Calculated properties

BaSrGa4O8 (Imm2), Zn substituting for Ga, 1 in 8 / optB88-vdW / cell spin magnetic moment: 1 μ_B / maximum local spin moment: 0.337 μ_B
TiIrRhIn (I-4m2), Mo substituting for Ti, 1 in 8 / r2SCAN+rVV10 (remark: doubtful) / cell spin magnetic moment: 1.294 μ_B